Calculated properties

- ZrTaSi [#189]: r2SCAN meta-GGA crystallographic density D$_{x}$ 9.282 g cm⁻³, mean nearest-neighbour (NN) spacing 2.689 Å, cell length a 7.041 Å, c lattice constant 3.753 Å, Ta-site bond length averaged over the 4 nearest neighbours 2.631 Å
- Y$_{2}$Ag$_{5}$PtP$_{2}$ [#42]: r2SCAN meta-GGA crystallographic density D$_{x}$ 8.341 g cm⁻³, mean nearest-neighbour (NN) spacing 2.631 Å, cell length a 7.734 Å, b-axis length 8.155 Å, c lattice constant 12.30 Å, average nearest-neighbor distance for platinum atoms 2.437 Å
- Sn$_{2}$As$_{2}$Te$_{5}$ [#8]: r2SCAN meta-GGA crystallographic density D$_{x}$ 5.962 g cm⁻³, mean nearest-neighbour (NN) spacing 2.783 Å, cell length a 13.62 Å, b-axis length 6.037 Å, c lattice constant 9.713 Å, β (conventional cell) 134.4 deg
- CrV2ScN [P4/mmm]: GGA-PBEsol crystallographic density D$_{x}$ 5.715 g cm⁻³, mean nearest-neighbour (NN) spacing 2.129 Å, cell length a 4.002 Å, c lattice constant 3.862 Å, V-site bond length averaged over the 2 nearest neighbours 2.001 Å
- CsYSTe [#160]: r2SCAN meta-GGA crystallographic density D$_{x}$ 4.651 g cm⁻³, mean nearest-neighbour (NN) spacing 3.071 Å, cell length a 4.293 Å, c lattice constant 25.60 Å, Y-site bond length averaged over the 6 nearest neighbours 2.950 Å
- MoNiRu [#187]: GGA-PBEsol crystallographic density D$_{x}$ 10.72 g cm⁻³, mean nearest-neighbour (NN) spacing 2.481 Å, cell length a 4.168 Å, c lattice constant 2.632 Å, Ru-site bond length averaged over the 11 nearest neighbours 2.631 Å
- Zr$_{2}$RhAu [#123]: GGA-PBEsol crystallographic density D$_{x}$ 11.20 g cm⁻³, mean nearest-neighbour (NN) spacing 2.899 Å, cell length a 4.271 Å, c lattice constant 3.922 Å, Rh-site bond length averaged over the 12 nearest neighbours 2.939 Å
- Sc$_{3}$HfSn$_{2}$N$_{2}$ [#156]: r2SCAN meta-GGA crystallographic density D$_{x}$ 7.138 g cm⁻³, mean nearest-neighbour (NN) spacing 2.443 Å, cell length a 3.288 Å, c lattice constant 14.38 Å, Hf-site bond length averaged over the 3 nearest neighbours 2.255 Å
- Al3NAs2 [I-4m2]: r2SCAN meta-GGA crystallographic density D$_{x}$ 3.825 g cm⁻³, mean nearest-neighbour (NN) spacing 2.214 Å, cell length a 3.727 Å, c lattice constant 15.30 Å, N-site bond length averaged over the 4 nearest neighbours 2.039 Å
- CaZnBr2 [R-3m]: r2SCAN meta-GGA crystallographic density D$_{x}$ 2.951 g cm⁻³, mean nearest-neighbour (NN) spacing 3.195 Å, cell length a 4.211 Å, Zn-site bond length averaged over the 12 nearest neighbours 4.148 Å
- IrRuCuAl [#216]: r2SCAN meta-GGA crystallographic density D$_{x}$ 12.20 g cm⁻³, mean nearest-neighbour (NN) spacing 2.569 Å, cell length a 5.934 Å, Ru-site bond length averaged over the 8 nearest neighbours 2.569 Å
- In$_{3}$Al$_{2}$GaP$_{6}$ [#12]: GGA-PBEsol crystallographic density D$_{x}$ 4.970 g cm⁻³, mean nearest-neighbour (NN) spacing 2.577 Å, cell length a 6.493 Å, b-axis length 11.18 Å, c lattice constant 6.388 Å, β (conventional cell) 109.6 deg
- Ga3AlN2Sb2 [Pmm2]: r2SCAN meta-GGA crystallographic density D$_{x}$ 5.683 g cm⁻³, mean nearest-neighbour (NN) spacing 2.154 Å, cell length a 3.258 Å, b-axis length 4.008 Å, c lattice constant 11.36 Å, N-site bond length averaged over the 4 nearest neighbours 2.027 Å
- TaPO$_{5}$ [#129]: r2SCAN meta-GGA crystallographic density D$_{x}$ 5.824 g cm⁻³, mean nearest-neighbour (NN) spacing 1.609 Å, cell length a 6.453 Å, c lattice constant 3.998 Å, P-site bond length averaged over the 4 nearest neighbours 1.527 Å
- Cd$_{2}$Zn$_{3}$S$_{4}$Se [#119]: r2SCAN meta-GGA crystallographic density D$_{x}$ 4.671 g cm⁻³, mean nearest-neighbour (NN) spacing 2.417 Å, cell length a 3.958 Å, c lattice constant 28.51 Å, Cd-site bond length averaged over the 4 nearest neighbours 2.572 Å
- CsInO2 [R-3m]: r2SCAN meta-GGA crystallographic density D$_{x}$ 6.836 g cm⁻³, mean nearest-neighbour (NN) spacing 2.443 Å, cell length a 3.422 Å, c lattice constant 20.11 Å, Cs-site bond length averaged over the 6 nearest neighbours 3.003 Å
- ordered Ti$_{3}$Te$_{0.5}$Se$_{1.5}$ [#38]: r²SCAN+D3(BJ) crystallographic density D$_{x}$ 5.623 g cm⁻³, mean nearest-neighbour (NN) spacing 2.611 Å, cell length a 4.780 Å, b-axis length 4.779 Å, c lattice constant 16.85 Å, average distance from Te to its 5 nearest neighbors 2.782 Å
- Au$_{2}$Pd$_{2}$SnSb [#107]: r2SCAN meta-GGA crystallographic density D$_{x}$ 12.20 g cm⁻³, mean nearest-neighbour (NN) spacing 2.753 Å, cell length a 4.195 Å, c lattice constant 13.10 Å, Pd-site bond length averaged over the 12 nearest neighbours 2.884 Å
- Ba$_{3}$VSe$_{5}$ [#140]: r2SCAN meta-GGA crystallographic density D$_{x}$ 5.152 g cm⁻³, mean nearest-neighbour (NN) spacing 2.769 Å, cell length a 8.786 Å, c lattice constant 14.33 Å, V-site bond length averaged over the 4 nearest neighbours 2.320 Å
- GaScAl$_{3}$N$_{5}$ [#1]: HSE06 hybrid DFT crystallographic density D$_{x}$ 3.897 g cm⁻³, mean nearest-neighbour (NN) spacing 1.917 Å, cell length a 4.506 Å, b-axis length 5.481 Å, c lattice constant 5.510 Å, average distance from Al to its 4 nearest neighbors 1.899 Å
- FeGaGe [#216]: r2SCAN meta-GGA crystallographic density D$_{x}$ 7.460 g cm⁻³, mean nearest-neighbour (NN) spacing 2.429 Å, cell length a 5.609 Å, Fe-site bond length averaged over the 8 nearest neighbours 2.429 Å
- Cs$_{2}$SrZnI$_{2}$Br$_{4}$ [#139]: HSE06 hybrid DFT crystallographic density D$_{x}$ 4.224 g cm⁻³, mean nearest-neighbour (NN) spacing 2.990 Å, cell length a 7.962 Å, c lattice constant 12.31 Å, Zn-site bond length averaged over the 6 nearest neighbours 2.717 Å
- Rh3Cd2Sb [P-3m1]: r2SCAN meta-GGA crystallographic density D$_{x}$ 11.07 g cm⁻³, mean nearest-neighbour (NN) spacing 2.727 Å, cell length a 4.522 Å, c lattice constant 5.552 Å, Cd-site bond length averaged over the 14 nearest neighbours 2.954 Å
- LaCuAl$_{6}$ [#123]: r2SCAN meta-GGA crystallographic density D$_{x}$ 3.937 g cm⁻³, mean nearest-neighbour (NN) spacing 2.637 Å, cell length a 4.341 Å, c lattice constant 8.156 Å, Cu-site bond length averaged over the 8 nearest neighbours 2.547 Å
- Ca2AgAu5Ga4 [Immm]: r2SCAN meta-GGA crystallographic density D$_{x}$ 10.34 g cm⁻³, mean nearest-neighbour (NN) spacing 2.761 Å, cell length a 5.331 Å, b-axis length 8.918 Å, c lattice constant 9.810 Å, average distance from Ag to its 8 nearest neighbors 2.809 Å
- Ti$_{2}$VAg [#131]: r2SCAN meta-GGA crystallographic density D$_{x}$ 6.702 g cm⁻³, mean nearest-neighbour (NN) spacing 2.556 Å, cell length a 5.022 Å, c lattice constant 5.002 Å, Ag-site bond length averaged over the 12 nearest neighbours 2.804 Å
- PdC$_{2}$ [#205]: r2SCAN meta-GGA crystallographic density D$_{x}$ 7.030 g cm⁻³, mean nearest-neighbour (NN) spacing 1.610 Å, cell length a 4.977 Å, mean first-shell distance ⟨R⟩ for the C site 1.328 Å
- YHfCu2 [P4/mmm]: r2SCAN meta-GGA crystallographic density D$_{x}$ 8.747 g cm⁻³, mean nearest-neighbour (NN) spacing 2.822 Å, cell length a 3.336 Å, c lattice constant 6.731 Å, Cu-site bond length averaged over the 13 nearest neighbours 3.029 Å
- LaIn$_{2}$Al [#123]: r2SCAN meta-GGA crystallographic density D$_{x}$ 6.450 g cm⁻³, mean nearest-neighbour (NN) spacing 3.281 Å, cell length a 4.641 Å, c lattice constant 4.728 Å, La-site bond length averaged over the 12 nearest neighbours 3.302 Å
- IrSbTe [Pca21]: r2SCAN meta-GGA crystallographic density D$_{x}$ 10.94 g cm⁻³, mean nearest-neighbour (NN) spacing 2.664 Å, cell length a 6.447 Å, b-axis length 6.456 Å, c lattice constant 6.444 Å, Sb-site bond length averaged over the 4 nearest neighbours 2.693 Å; vs measured: IrSbTe (pyrite type, P213): density = 11.2 g/cm³ (298 K, ordered, X-ray density)
- ZrIr$_{2}$In [#139]: r2SCAN meta-GGA crystallographic density D$_{x}$ 14.35 g cm⁻³, mean nearest-neighbour (NN) spacing 2.830 Å, cell length a 4.328 Å, c lattice constant 7.296 Å, Zr-site bond length averaged over the 12 nearest neighbours 2.907 Å
- MgNb$_{2}$O$_{5}$ [#63]: r2SCAN meta-GGA crystallographic density D$_{x}$ 4.847 g cm⁻³, mean nearest-neighbour (NN) spacing 1.965 Å, cell length a 3.730 Å, b-axis length 10.87 Å, c lattice constant 9.806 Å, Nb-site bond length averaged over the 6 nearest neighbours 2.124 Å